Simulation summary

formula; space group; system; theory; remark; result
LuNiSn; Pnma; -; DFT-r2SCAN; -; magnetic moment 0.0 μ_B/atom
Ca₈Gd₁₅AuO₃₂; C2/m; -; DFT-r2SCAN; the magnetic order is undecided; "maximum on-site magnetic moment 6.85 Bohr magnetons; net magnetization 0.09 T; magnetic energy difference ΔE = E_other − E_FM (lowest-energy other order) -4 meV per magnetic atom"
Sr4Bi2O; I4mm; -; r2SCAN+rVV10; -; V/N 31 Å3/atom
Li2RhBi; F-43m; (110) surface; DFT-r2SCAN; -; r2SCAN energy change on adsorption of H₂O without dissociation -1.00 eV
MgZrCo4; F-43m; (100) surface; DFT-r2SCAN; -; vacuum work function 4.0 eV
TlPt₂Se₃; P3̄m1; -; DFT-r2SCAN; -; V/N 24 Å3/atom
SrCaNi; Cmcm; -; DFT-r2SCAN; -; E_form 0.0 eV/atom
Co₃PtAl₄; R3̄m; -; DFT-r2SCAN; -; "maximum on-site magnetic moment 1.17 Bohr magnetons; net magnetization 0.00 T; magnitude of the spin polarization at the Fermi level 0.00 %; magnetic energy difference ΔE = E_other − E_FM (lowest-energy other order) -38.1 meV per magnetic atom"
perovskite SrIrO₃; -; neutral V_O; DFT-r2SCAN; -; total magnetic moment change ΔM upon vacancy formation 0.05 Bohr magnetons
RbAgIn₂O₄; P6₃/mmc; -; DFT-HSE06; -; calculated band gap E_g 2.2 eV
Rb₂Si₄O₉; P6̄2m; -; r2SCAN+rVV10; -; magnetic moment 0.0 μ_B/atom
K₆PdPt(HSO₃)₂(SO₃)₂Cl₄; P1; -; DFT-r2SCAN; -; "ρ_calc 3.00 g/cm³; energy relative to the most stable decomposition products 60 meV atom⁻¹; cohesion energy 3.95 eV/atom"
Cs4RbBiNbO3; P21/c; -; r2SCAN+rVV10; -; E_form -1.6 eV/atom
TlRh₂O₄; Pmmn; -; DFT-r2SCAN; -; "ρ_calc 7.57 g/cm³; energy relative to the most stable decomposition products -1 meV atom⁻¹; cohesion energy 4.37 eV/atom; density of states at the Fermi level 0.43 per eV per atom"
Cd₄Ta₃SbO₁₄; R3̄m; -; DFT-HSE06; -; "calculated direct gap E_g^dir 4.03 eV; calculated band gap with SOC 3.61 eV; ρ_calc 7.97 g/cm³; energy relative to the most stable decomposition products -4 meV atom⁻¹"
P₂S₇; P1̄; -; r2SCAN+D4; -; K_0 12 GPa